Computed values

Boltzmann equation in r²SCAN gives Ni₃Ga₇ (space group Im3̄m) (temperature: 300) a mean width of the phonons, as a share of their frequency, at 300 K by the Boltzmann equation in r2SCAN of 3.58 % and a share of the lattice thermal conductivity that is tunnelling between modes at 300 K by the Boltzmann equation in r2SCAN of 12.02 %.